PET-MAD-S 1.6+D3(BJ) (machine-learned potential) predicts that Sc5AlN6 [C2/m] has a B_0 of 213 GPa.
PET-OMAD-S (machine-learned potential) predicts that Sn2Si2Ge3C [R3m, rhombohedral] has a B_0 of 74 GPa.
PET-OMat-S (machine-learned potential) gives CrCuAsBr [R3m, rhombohedral] a B_0 of 51 GPa.
DFT (PBEsol) gives Pb2SeSO6 [Pm, monoclinic] a B_0 of 55 GPa.
PET-OMat-S (machine-learned potential) predicts that Ru3Ta2Ti [P4/mmm, tetragonal] has a B_0 of 233 GPa.
GFN1-xTB (tight binding) gives ordered InP0.75Sb0.25 [P-43m, cubic] a B_0 of 62 GPa.
DFT (PBEsol) gives ScInGa2N4 [Pm] (remark: doubtful) a B_0 of 158 GPa.
PET-OMAD-S (machine-learned potential) gives Hf5C2N3 [R-3m, rhombohedral] a B_0 of 249 GPa.